Relaxed structures from a DFT study of S at the coincidence interface of Ru(0001) with N-terminated TiN(111)

They can include metastable forms and reference structures, such as a clean host or a free molecule. Learned potentials proposed many of the starting structures, and made any amorphous part.

A slab (N52Ru96STi39), relaxed in r2SCAN with the first 42 atoms held:
188
Lattice="10.8172 0 0 -5.4086 9.368 0 0 0 32.32" pbc="T T F"
Ti 9.144 0.447 12.426
Ti 2.055 4.119 12.426
Ti -0.004 6.265 12.419
Ti 2.906 6.959 12.419
Ti -2.037 8.423 12.426
Ti 0.85 9.132 12.419
Ti 4.148 1.972 12.506
Ti 7.049 2.635 12.461
Ti -0.861 3.333 12.506
Ti 4.997 4.84 12.461
Ti -2.885 5.514 12.461
Ti 5.874 7.683 12.506
Ti 1.251 1.207 12.551
N 6.66 4.33 13.327
N 5.814 1.442 13.391
N 8.689 2.129 13.389
N 3.739 3.672 13.389
N -1.234 5.041 13.391
N 4.582 6.506 13.391
N -3.267 7.187 13.389
N 2.965 0.698 13.546
N 0.834 2.946 13.546
N 1.654 5.78 13.539
N -0.399 7.939 13.539
N 2.498 8.637 13.539
N 5.362 9.345 13.546
Ru 1.289 4.349 15.199
Ru -1.455 8.971 15.199
Ru 3.919 9.037 15.199
Ru 2.671 1.917 15.264
Ru 5.382 1.933 15.306
Ru 8.087 2.047 15.318
Ru -0.074 2.081 15.264
Ru 3.969 4.234 15.318
Ru 6.66 4.33 15.319
Ru -1.444 4.422 15.306
Ru 2.573 6.64 15.287
Ru 5.222 6.634 15.306
Ru -2.895 6.707 15.318
Ru -0.114 6.713 15.287
Ru -4.252 8.99 15.264
Ru 1.293 9.004 15.287
S 3.641 7.671 5.312
N 4.411 6.586 6.348
N 2.589 8.486 6.348
N 2.932 0.725 6.509
N 5.861 1.437 6.487
N 8.73 2.157 6.489
N 0.837 2.884 6.51
N 3.735 3.622 6.517
N 6.63 4.364 6.477
N -1.265 5.042 6.492
N 1.658 5.758 6.537
N -3.352 7.208 6.488
N -0.404 7.912 6.512
N 0.038 0.037 6.595
Ti 7.521 0.966 7.229
Ti 6.227 6.045 7.226
Ti 4.6 0.239 7.269
Ti -0.405 1.734 7.313
Ti 2.5 2.395 7.287
Ti 5.412 3.125 7.257
Ti 8.29 3.856 7.252
Ti 0.39 4.551 7.286
Ti -1.681 6.708 7.264
Ti -3.691 8.907 7.314
Ti 3.261 5.22 7.369
Ti 1.177 7.386 7.36
Ti 4.285 8.296 7.514
N 7.081 2.643 8.741
N 4.983 4.832 8.748
N -2.934 5.538 8.743
N 0.86 9.119 8.737
N 9.155 0.492 8.785
N 1.267 1.218 8.823
N 4.168 1.924 8.78
N -0.826 3.361 8.777
N 2.08 4.086 8.778
N -0.006 6.244 8.755
N 2.918 6.972 8.802
N 5.831 7.69 8.785
N -2.087 8.418 8.783
Ti 5.813 1.417 9.911
Ti 8.736 2.146 9.919
Ti 3.745 3.602 9.939
Ti 6.651 4.32 9.883
Ti -1.227 5.051 9.921
Ti 4.557 6.489 9.947
Ti -3.338 7.21 9.919
Ti -0.419 7.923 9.929
Ti 2.466 8.634 9.935
Ti 0.021 0.018 9.993
Ti 2.921 0.734 9.954
Ti 0.849 2.895 9.953
Ti 1.671 5.79 9.953
N 4.579 0.243 11.143
N 7.489 0.966 11.124
N 5.411 3.123 11.1
N 8.323 3.846 11.095
N 0.412 4.566 11.145
N 3.328 5.283 11.138
N 6.245 6.008 11.106
N -1.665 6.731 11.123
N -0.404 1.692 11.18
N 2.499 2.399 11.18
N 1.241 7.452 11.153
N 4.161 8.178 11.153
N -3.745 8.902 11.182
Ru -0.105 0.438 17.337
Ru 2.594 0.418 17.337
Ru 5.295 0.414 17.346
Ru 8.016 0.43 17.336
Ru 1.261 2.765 17.336
Ru -0.085 5.107 17.347
Ru 2.602 5.104 17.336
Ru -1.46 7.456 17.336
Ru 1.25 7.452 17.334
Ru 3.949 7.469 17.347
Ru -1.436 2.775 17.364
Ru 3.952 2.75 17.364
Ru 6.664 2.775 17.373
Ru -2.814 5.112 17.373
Ru 5.309 5.103 17.373
Ru -4.173 7.464 17.364
Ru -0.096 1.991 19.491
Ru 2.604 1.98 19.491
Ru 5.314 1.983 19.484
Ru 8.015 1.993 19.484
Ru -1.454 4.337 19.485
Ru 1.257 4.326 19.472
Ru 3.958 4.322 19.485
Ru 6.66 4.329 19.495
Ru -2.813 6.671 19.485
Ru -0.104 6.671 19.466
Ru 2.604 6.668 19.466
Ru 5.3 6.667 19.485
Ru -4.165 9.015 19.491
Ru -1.459 9.009 19.472
Ru 1.252 9.016 19.466
Ru 3.954 9.02 19.471
Ru -0.104 0.426 21.64
Ru 2.603 0.426 21.64
Ru 5.307 0.424 21.637
Ru 8.011 0.423 21.632
Ru -1.452 2.769 21.634
Ru 1.25 2.771 21.64
Ru 3.953 2.767 21.634
Ru 6.659 2.767 21.639
Ru -2.805 5.113 21.639
Ru -0.1 5.113 21.637
Ru 2.599 5.112 21.632
Ru 5.304 5.111 21.639
Ru -4.16 7.455 21.634
Ru -1.452 7.455 21.633
Ru 1.25 7.453 21.626
Ru 3.951 7.454 21.637
Ru -0.103 1.987 23.771
Ru 2.6 1.988 23.771
Ru 5.305 1.988 23.769
Ru 8.011 1.987 23.768
Ru -1.455 4.33 23.769
Ru 1.249 4.33 23.766
Ru 3.952 4.329 23.768
Ru 6.657 4.33 23.77
Ru -2.808 6.674 23.769
Ru -0.103 6.673 23.767
Ru 2.6 6.671 23.767
Ru 5.305 6.673 23.769
Ru -4.16 9.014 23.771
Ru -1.456 9.014 23.767
Ru 1.25 9.013 23.767
Ru 3.953 9.014 23.767
Ru -0.101 0.427 25.817
Ru 2.602 0.428 25.817
Ru 5.309 0.425 25.814
Ru 8.011 0.425 25.814
Ru -1.454 2.769 25.813
Ru 1.249 2.769 25.817
Ru 3.954 2.768 25.813
Ru 6.659 2.768 25.812
Ru -2.805 5.112 25.812
Ru -0.102 5.114 25.814
Ru 2.601 5.112 25.814
Ru 5.305 5.111 25.812
Ru -4.16 7.453 25.814
Ru -1.453 7.454 25.814
Ru 1.25 7.453 25.812
Ru 3.951 7.452 25.814

A slab (N52Ru96STi39), relaxed in r2SCAN with the first 42 atoms held:
188
Lattice="10.8172 0 0 -5.4086 9.368 0 0 0 32.32" pbc="T T F"
Ti 9.144 0.447 12.426
Ti 2.055 4.119 12.426
Ti -0.004 6.265 12.419
Ti 2.906 6.959 12.419
Ti -2.037 8.423 12.426
Ti 0.85 9.132 12.419
Ti 4.148 1.972 12.506
Ti 7.049 2.635 12.461
Ti -0.861 3.333 12.506
Ti 4.997 4.84 12.461
Ti -2.885 5.514 12.461
Ti 5.874 7.683 12.506
Ti 1.251 1.207 12.551
N 6.66 4.33 13.327
N 5.814 1.442 13.391
N 8.689 2.129 13.389
N 3.739 3.672 13.389
N -1.234 5.041 13.391
N 4.582 6.506 13.391
N -3.267 7.187 13.389
N 2.965 0.698 13.546
N 0.834 2.946 13.546
N 1.654 5.78 13.539
N -0.399 7.939 13.539
N 2.498 8.637 13.539
N 5.362 9.345 13.546
Ru 1.289 4.349 15.199
Ru -1.455 8.971 15.199
Ru 3.919 9.037 15.199
Ru 2.671 1.917 15.264
Ru 5.382 1.933 15.306
Ru 8.087 2.047 15.318
Ru -0.074 2.081 15.264
Ru 3.969 4.234 15.318
Ru 6.66 4.33 15.319
Ru -1.444 4.422 15.306
Ru 2.573 6.64 15.287
Ru 5.222 6.634 15.306
Ru -2.895 6.707 15.318
Ru -0.114 6.713 15.287
Ru -4.252 8.99 15.264
Ru 1.293 9.004 15.287
S 5.007 8.986 4.924
N 0.051 0.052 6.439
N 2.913 0.718 6.524
N 5.827 1.453 6.504
N 8.759 2.174 6.522
N 0.825 2.884 6.523
N 3.737 3.598 6.506
N 6.657 4.33 6.5
N -1.248 5.05 6.499
N 1.663 5.765 6.498
N 4.594 6.452 6.511
N -3.322 7.232 6.523
N -0.419 7.935 6.5
N 2.463 8.675 6.508
Ti 4.125 8.139 7.208
Ti 4.587 0.248 7.267
Ti 7.479 0.978 7.276
Ti 2.495 2.403 7.279
Ti 5.406 3.131 7.259
Ti 8.317 3.863 7.262
Ti 0.422 4.579 7.263
Ti 3.325 5.275 7.264
Ti 6.246 6 7.276
Ti -1.651 6.723 7.262
Ti 1.239 7.449 7.254
Ti -0.439 1.773 7.356
Ti -3.66 8.864 7.355
N 9.17 0.487 8.787
N 1.245 1.201 8.816
N 4.155 1.931 8.801
N 7.076 2.653 8.795
N -0.826 3.357 8.79
N 2.083 4.085 8.799
N 5.001 4.802 8.791
N -2.91 5.526 8.792
N 0 6.251 8.779
N 2.918 6.975 8.764
N 5.832 7.707 8.789
N -2.087 8.42 8.789
N 0.826 9.144 8.785
Ti 0.009 0.008 9.943
Ti 5.809 1.437 9.918
Ti 8.733 2.151 9.934
Ti 3.743 3.622 9.918
Ti 6.66 4.327 9.893
Ti -1.221 5.032 9.92
Ti 1.68 5.793 9.903
Ti 4.587 6.524 9.905
Ti -3.318 7.21 9.931
Ti -0.409 7.928 9.908
Ti 2.497 8.661 9.893
Ti 2.91 0.745 9.968
Ti 0.842 2.887 9.968
N 4.579 0.24 11.145
N 7.491 0.96 11.128
N 5.407 3.125 11.113
N 8.332 3.848 11.112
N 0.426 4.577 11.143
N 3.327 5.297 11.123
N 6.241 6.017 11.111
N -1.655 6.735 11.126
N 1.252 7.453 11.133
N 4.157 8.178 11.139
N -0.403 1.69 11.179
N 2.498 2.403 11.18
N -3.747 8.901 11.179
Ru -0.105 0.438 17.337
Ru 2.594 0.418 17.337
Ru 5.295 0.414 17.346
Ru 8.017 0.43 17.336
Ru 1.261 2.765 17.336
Ru -0.085 5.107 17.346
Ru 2.603 5.104 17.336
Ru -1.46 7.457 17.336
Ru 1.25 7.453 17.334
Ru 3.949 7.469 17.347
Ru -1.436 2.776 17.364
Ru 3.952 2.75 17.364
Ru 6.664 2.775 17.373
Ru -2.814 5.112 17.373
Ru 5.309 5.103 17.373
Ru -4.173 7.465 17.364
Ru -0.097 1.992 19.491
Ru 2.604 1.98 19.491
Ru 5.314 1.983 19.484
Ru 8.015 1.994 19.484
Ru -1.454 4.337 19.484
Ru 1.256 4.327 19.472
Ru 3.958 4.322 19.485
Ru 6.659 4.33 19.495
Ru -2.813 6.672 19.485
Ru -0.104 6.671 19.466
Ru 2.604 6.669 19.466
Ru 5.3 6.667 19.484
Ru -4.165 9.015 19.491
Ru -1.459 9.009 19.472
Ru 1.253 9.015 19.466
Ru 3.954 9.02 19.471
Ru -0.104 0.426 21.64
Ru 2.603 0.426 21.64
Ru 5.306 0.424 21.637
Ru 8.011 0.424 21.632
Ru -1.453 2.769 21.634
Ru 1.249 2.771 21.64
Ru 3.953 2.767 21.634
Ru 6.659 2.767 21.639
Ru -2.806 5.113 21.639
Ru -0.1 5.114 21.637
Ru 2.598 5.112 21.632
Ru 5.304 5.112 21.638
Ru -4.16 7.455 21.635
Ru -1.452 7.455 21.633
Ru 1.249 7.453 21.626
Ru 3.951 7.454 21.636
Ru -0.104 1.988 23.771
Ru 2.6 1.988 23.771
Ru 5.304 1.988 23.768
Ru 8.01 1.987 23.768
Ru -1.455 4.33 23.768
Ru 1.248 4.33 23.766
Ru 3.951 4.329 23.768
Ru 6.657 4.33 23.77
Ru -2.808 6.674 23.768
Ru -0.104 6.673 23.767
Ru 2.599 6.672 23.767
Ru 5.304 6.673 23.769
Ru -4.16 9.014 23.771
Ru -1.456 9.014 23.767
Ru 1.249 9.013 23.767
Ru 3.952 9.014 23.766
Ru -0.102 0.427 25.817
Ru 2.601 0.428 25.816
Ru 5.308 0.425 25.814
Ru 8.01 0.425 25.814
Ru -1.454 2.769 25.813
Ru 1.248 2.769 25.816
Ru 3.953 2.768 25.813
Ru 6.658 2.768 25.812
Ru -2.806 5.112 25.812
Ru -0.102 5.115 25.814
Ru 2.6 5.112 25.814
Ru 5.304 5.111 25.812
Ru -4.161 7.453 25.813
Ru -1.454 7.454 25.814
Ru 1.249 7.453 25.812
Ru 3.95 7.452 25.814

A slab (N52Ru96STi39), relaxed in r2SCAN with the first 42 atoms held:
188
Lattice="10.8172 0 0 -5.4086 9.368 0 0 0 32.32" pbc="T T F"
Ti 9.144 0.447 12.426
Ti 2.055 4.119 12.426
Ti -0.004 6.265 12.419
Ti 2.906 6.959 12.419
Ti -2.037 8.423 12.426
Ti 0.85 9.132 12.419
Ti 4.148 1.972 12.506
Ti 7.049 2.635 12.461
Ti -0.861 3.333 12.506
Ti 4.997 4.84 12.461
Ti -2.885 5.514 12.461
Ti 5.874 7.683 12.506
Ti 1.251 1.207 12.551
N 6.66 4.33 13.327
N 5.814 1.442 13.391
N 8.689 2.129 13.389
N 3.739 3.672 13.389
N -1.234 5.041 13.391
N 4.582 6.506 13.391
N -3.267 7.187 13.389
N 2.965 0.698 13.546
N 0.834 2.946 13.546
N 1.654 5.78 13.539
N -0.399 7.939 13.539
N 2.498 8.637 13.539
N 5.362 9.345 13.546
Ru 1.289 4.349 15.199
Ru -1.455 8.971 15.199
Ru 3.919 9.037 15.199
Ru 2.671 1.917 15.264
Ru 5.382 1.933 15.306
Ru 8.087 2.047 15.318
Ru -0.074 2.081 15.264
Ru 3.969 4.234 15.318
Ru 6.66 4.33 15.319
Ru -1.444 4.422 15.306
Ru 2.573 6.64 15.287
Ru 5.222 6.634 15.306
Ru -2.895 6.707 15.318
Ru -0.114 6.713 15.287
Ru -4.252 8.99 15.264
Ru 1.293 9.004 15.287
S 0.144 7.774 4.918
N -0.48 7.954 6.425
N 0.017 0.009 6.516
N 2.918 0.738 6.524
N 5.809 1.443 6.52
N 8.744 2.164 6.507
N 0.829 2.885 6.515
N 3.744 3.607 6.505
N 6.658 4.327 6.494
N -1.26 5.059 6.52
N 1.669 5.722 6.509
N 4.584 6.492 6.502
N -3.323 7.209 6.514
N 2.533 8.69 6.509
Ti 1.301 7.438 7.188
Ti 4.556 0.334 7.346
Ti 7.497 0.976 7.276
Ti -0.413 1.685 7.278
Ti 2.491 2.42 7.279
Ti 5.409 3.143 7.261
Ti 8.312 3.836 7.261
Ti 0.418 4.555 7.283
Ti 3.343 5.285 7.265
Ti 6.234 6.006 7.256
Ti -1.724 6.667 7.337
Ti 4.183 8.178 7.272
Ti -3.735 8.893 7.279
N 9.164 0.494 8.801
N 1.25 1.206 8.823
N 4.159 1.922 8.788
N 7.081 2.658 8.793
N -0.829 3.361 8.806
N 2.077 4.074 8.801
N 4.997 4.806 8.786
N -2.908 5.536 8.78
N -0.004 6.258 8.771
N 2.916 6.971 8.765
N 5.83 7.702 8.801
N -2.073 8.415 8.794
N 0.825 9.132 8.772
Ti 0 0.007 9.944
Ti 5.816 1.435 9.932
Ti 8.737 2.159 9.921
Ti 0.83 2.884 9.948
Ti 3.736 3.608 9.922
Ti 6.664 4.34 9.893
Ti -1.221 5.042 9.929
Ti 1.66 5.788 9.894
Ti 4.564 6.515 9.916
Ti -3.323 7.231 9.941
Ti -0.407 7.923 9.9
Ti 2.471 8.653 9.894
Ti 2.903 0.727 9.968
N 4.578 0.242 11.146
N 7.494 0.961 11.128
N 5.405 3.126 11.109
N 8.329 3.849 11.112
N 0.427 4.571 11.144
N 3.324 5.295 11.121
N 6.237 6.018 11.11
N -1.658 6.735 11.129
N 1.251 7.452 11.135
N 4.155 8.177 11.139
N -0.404 1.689 11.179
N 2.494 2.401 11.179
N -3.752 8.901 11.182
Ru -0.105 0.438 17.336
Ru 2.594 0.418 17.337
Ru 5.295 0.414 17.346
Ru 8.016 0.43 17.336
Ru 1.261 2.765 17.336
Ru -0.085 5.107 17.347
Ru 2.602 5.104 17.336
Ru -1.46 7.456 17.336
Ru 1.25 7.452 17.334
Ru 3.949 7.469 17.347
Ru 3.951 2.75 17.364
Ru -1.436 2.775 17.364
Ru 6.664 2.775 17.373
Ru -2.814 5.112 17.373
Ru 5.309 5.103 17.373
Ru -4.173 7.464 17.364
Ru -0.097 1.991 19.491
Ru 2.604 1.98 19.491
Ru 5.314 1.983 19.484
Ru 8.015 1.993 19.484
Ru -1.454 4.337 19.484
Ru 1.256 4.326 19.472
Ru 3.958 4.322 19.485
Ru 6.659 4.329 19.495
Ru -2.813 6.671 19.485
Ru -0.105 6.671 19.466
Ru 2.604 6.668 19.466
Ru 5.3 6.667 19.484
Ru -4.165 9.015 19.491
Ru -1.459 9.009 19.472
Ru 1.252 9.015 19.466
Ru 3.954 9.019 19.471
Ru -0.105 0.426 21.64
Ru 2.603 0.426 21.64
Ru 5.306 0.424 21.637
Ru 8.01 0.423 21.632
Ru -1.453 2.769 21.634
Ru 1.249 2.771 21.64
Ru 3.952 2.767 21.634
Ru 6.658 2.767 21.639
Ru -2.806 5.112 21.639
Ru -0.101 5.113 21.637
Ru 2.598 5.112 21.632
Ru 5.303 5.111 21.638
Ru -4.161 7.455 21.634
Ru -1.452 7.455 21.633
Ru 1.249 7.453 21.626
Ru 3.95 7.454 21.636
Ru -0.104 1.987 23.771
Ru 2.599 1.988 23.771
Ru 5.304 1.988 23.768
Ru 8.01 1.987 23.768
Ru -1.456 4.33 23.768
Ru 1.248 4.33 23.766
Ru 3.951 4.329 23.768
Ru 6.656 4.33 23.77
Ru -2.809 6.673 23.768
Ru -0.104 6.673 23.767
Ru 2.599 6.671 23.767
Ru 5.304 6.672 23.769
Ru -4.161 9.014 23.771
Ru -1.457 9.014 23.767
Ru 1.249 9.013 23.767
Ru 3.952 9.014 23.766
Ru -0.102 0.427 25.817
Ru 2.6 0.428 25.817
Ru 5.308 0.425 25.814
Ru 8.009 0.425 25.814
Ru -1.455 2.769 25.813
Ru 1.248 2.768 25.816
Ru 3.953 2.768 25.813
Ru 6.658 2.767 25.812
Ru -2.807 5.112 25.812
Ru -0.103 5.114 25.814
Ru 2.6 5.112 25.814
Ru 5.304 5.111 25.812
Ru -4.161 7.453 25.813
Ru -1.454 7.454 25.814
Ru 1.249 7.453 25.812
Ru 3.95 7.452 25.814

A slab (N52Ru96STi39), relaxed in r2SCAN with the first 42 atoms held:
188
Lattice="10.8172 0 0 -5.4086 9.368 0 0 0 32.32" pbc="T T F"
Ti 9.144 0.447 12.426
Ti 2.055 4.119 12.426
Ti -0.004 6.265 12.419
Ti 2.906 6.959 12.419
Ti -2.037 8.423 12.426
Ti 0.85 9.132 12.419
Ti 4.148 1.972 12.506
Ti 7.049 2.635 12.461
Ti -0.861 3.333 12.506
Ti 4.997 4.84 12.461
Ti -2.885 5.514 12.461
Ti 5.874 7.683 12.506
Ti 1.251 1.207 12.551
N 6.66 4.33 13.327
N 5.814 1.442 13.391
N 8.689 2.129 13.389
N 3.739 3.672 13.389
N -1.234 5.041 13.391
N 4.582 6.506 13.391
N -3.267 7.187 13.389
N 2.965 0.698 13.546
N 0.834 2.946 13.546
N 1.654 5.78 13.539
N -0.399 7.939 13.539
N 2.498 8.637 13.539
N 5.362 9.345 13.546
Ru 1.289 4.349 15.199
Ru -1.455 8.971 15.199
Ru 3.919 9.037 15.199
Ru 2.671 1.917 15.264
Ru 5.382 1.933 15.306
Ru 8.087 2.047 15.318
Ru -0.074 2.081 15.264
Ru 3.969 4.234 15.318
Ru 6.66 4.33 15.319
Ru -1.444 4.422 15.306
Ru 2.573 6.64 15.287
Ru 5.222 6.634 15.306
Ru -2.895 6.707 15.318
Ru -0.114 6.713 15.287
Ru -4.252 8.99 15.264
Ru 1.293 9.004 15.287
S 6.246 6.023 3.43
Ti 6.245 6.014 5.615
N 6.67 4.291 6.366
N 4.543 6.503 6.372
N -3.299 7.243 6.377
N 0.004 0.005 6.524
N 2.898 0.724 6.534
N 5.822 1.456 6.522
N 8.745 2.18 6.523
N 0.835 2.883 6.533
N 3.748 3.607 6.514
N -1.246 5.051 6.512
N 1.678 5.758 6.52
N -0.423 7.929 6.52
N 2.509 8.653 6.519
Ti 5.436 3.177 7.221
Ti 8.281 3.886 7.223
Ti 3.389 5.308 7.226
Ti -1.715 6.726 7.225
Ti 1.251 7.449 7.244
Ti 4.192 8.131 7.227
Ti -3.753 8.836 7.243
Ti 4.571 0.247 7.263
Ti 7.492 0.972 7.255
Ti -0.423 1.691 7.282
Ti 2.499 2.401 7.283
Ti 0.428 4.571 7.271
N 9.158 0.507 8.819
N 1.246 1.218 8.846
N 4.141 1.914 8.823
N 7.071 2.675 8.777
N -0.816 3.361 8.826
N 2.072 4.073 8.824
N -2.851 5.515 8.849
N 0.02 6.244 8.805
N 2.944 6.966 8.774
N -2.098 8.399 8.789
N 0.834 9.136 8.796
N 4.95 4.764 8.85
N 5.818 7.759 8.864
Ti 6.646 4.359 9.822
Ti 4.616 6.506 9.843
Ti -3.331 7.182 9.846
Ti 0.007 0.017 9.943
Ti 2.901 0.72 9.948
Ti 5.792 1.439 9.914
Ti 8.728 2.173 9.917
Ti 0.834 2.888 9.949
Ti 3.737 3.611 9.917
Ti -1.225 5.032 9.915
Ti 1.686 5.78 9.902
Ti -0.398 7.907 9.896
Ti 2.497 8.663 9.898
N 4.576 0.234 11.138
N 7.489 0.964 11.122
N 5.406 3.116 11.112
N 8.332 3.847 11.115
N 3.326 5.294 11.129
N 6.242 6.018 11.092
N -1.654 6.739 11.125
N 1.254 7.453 11.133
N 4.153 8.181 11.139
N -0.41 1.692 11.188
N 2.489 2.389 11.189
N 0.437 4.575 11.152
N -3.746 8.904 11.181
Ru -0.106 0.437 17.337
Ru 2.594 0.418 17.337
Ru 5.295 0.414 17.346
Ru 8.016 0.43 17.336
Ru 1.261 2.765 17.336
Ru -0.086 5.107 17.347
Ru 2.601 5.103 17.336
Ru -1.461 7.456 17.336
Ru 1.249 7.452 17.333
Ru 3.948 7.468 17.347
Ru 3.951 2.749 17.364
Ru -1.437 2.775 17.365
Ru 6.664 2.775 17.373
Ru -2.815 5.112 17.373
Ru 5.309 5.102 17.373
Ru -4.175 7.464 17.364
Ru -0.098 1.99 19.491
Ru 2.603 1.98 19.491
Ru 5.313 1.982 19.484
Ru 8.014 1.992 19.484
Ru -1.455 4.336 19.484
Ru 1.255 4.325 19.472
Ru 3.957 4.321 19.484
Ru 6.658 4.329 19.495
Ru -2.815 6.671 19.485
Ru -0.106 6.671 19.466
Ru 2.602 6.668 19.467
Ru 5.299 6.666 19.484
Ru -4.166 9.014 19.491
Ru -1.46 9.008 19.472
Ru 1.251 9.014 19.466
Ru 3.953 9.018 19.471
Ru -0.106 0.424 21.64
Ru 2.601 0.425 21.64
Ru 5.304 0.423 21.637
Ru 8.008 0.422 21.632
Ru -1.455 2.768 21.634
Ru 1.247 2.769 21.639
Ru 3.95 2.766 21.634
Ru 6.656 2.766 21.638
Ru -2.808 5.112 21.639
Ru -0.103 5.112 21.637
Ru 2.596 5.111 21.632
Ru 5.302 5.11 21.638
Ru -4.162 7.454 21.635
Ru -1.454 7.454 21.632
Ru 1.247 7.452 21.627
Ru 3.948 7.453 21.636
Ru -0.106 1.986 23.771
Ru 2.597 1.987 23.771
Ru 5.301 1.986 23.768
Ru 8.007 1.986 23.768
Ru -1.458 4.328 23.768
Ru 1.245 4.329 23.766
Ru 3.949 4.328 23.768
Ru 6.654 4.329 23.77
Ru -2.811 6.672 23.768
Ru -0.107 6.672 23.767
Ru 2.597 6.67 23.767
Ru 5.302 6.671 23.769
Ru -4.163 9.013 23.771
Ru -1.459 9.013 23.766
Ru 1.247 9.012 23.767
Ru 3.95 9.013 23.766
Ru -0.105 0.425 25.817
Ru 2.598 0.427 25.816
Ru 5.305 0.423 25.814
Ru 8.007 0.424 25.814
Ru -1.457 2.768 25.813
Ru 1.245 2.767 25.816
Ru 3.951 2.766 25.813
Ru 6.655 2.766 25.812
Ru -2.809 5.111 25.812
Ru -0.105 5.113 25.814
Ru 2.597 5.11 25.814
Ru 5.301 5.11 25.812
Ru -4.163 7.452 25.813
Ru -1.457 7.452 25.814
Ru 1.246 7.451 25.811
Ru 3.947 7.451 25.814
